Computed values

Compound, Space group, Case, Theory, Result
Pt₄RuMoSi₆, "Pm, No. 6", -, AM05, formation energy -0.69 eV per atom
AlCoMoTi, "Pmmm, No. 47", -, WC, density of states within about 0.2 eV of the Fermi level 1.048 states/eV per atom; mean Fermi velocity 3.077 10⁵ m/s
Al₈NAs₄Sb₃, "P3m1, No. 156", at the lattice parameters of Ga₈NAs₄Sb₃, DFT (PBEsol), density of states within about 0.4 eV of the Fermi level 0.088 states/eV per atom
Fe7PtPd6, P4/mmm, +0.75% biaxial strain in the (001) plane, DFT (PBEsol), net magnetic moment 1.64 μB per atom